Simulation summary

When a Ga atom (bonded to 4 O; 3.84 Å from the defect) at an O vacancy (charge 0; the missing O was bonded to 1 In and 2 Ga; nearest metals In at 1.6 Å, Ga at 1.6 Å, Ga at 2.5 Å, Ga at 3.3 Å and Ga at 3.6 Å) in low-density amorphous structure of InGaZnO4 at 4.75 grams per cubic centimetre is calculated with HSE06 on r2SCAN geometries (remark: such values missed their lab check; a learned potential made the glass; includes a lasting rearrangement of the glass), the quadrupole coupling C_Q of ⁷¹Ga is -19.6 MHz.